evGW0@PBEsol gives Ga2AlPAs2 [Imm2] a calculated minimum direct band gap of 2.274 eV. DFT-HSE06 predicts that BaPdS$_3$ [P6$_3$/mmc] has a calculated minimum direct band gap of 1.159 eV. M06 predicts that NaAgCdSeS [P3m1] (+3% strain applied along the [1-100] axis) has a calculated minimum direct band gap of 1.423 eV. DFT-HSE06 predicts that K2CP2 [C2/m] has a calculated minimum direct band gap of 2.481 eV and a direction-averaged hole mass m$_h$ (harmonic mean) of 1.505 m0. DFT-r2SCAN predicts that B$_2$Al$_3$P$_5$ [R3m] has a calculated minimum direct band gap of 1.646 eV. HSE06+D3(BJ) gives C$_8$H$_8$I$_4$ [P2$_1$/c] (+3% strain applied along the [010] axis) a calculated minimum direct band gap of 3.605 eV and a direction-averaged hole mass m$_h$ (harmonic mean) of 1.307 m0. r2SCANh gives BaTiSn2O6 [P4mm] (on the lattice of BaZrSn2O6) a calculated minimum direct band gap of 3.037 eV. DFT (LDA) predicts that CIN [P4/nmm] has a calculated minimum direct band gap of 4.366 eV.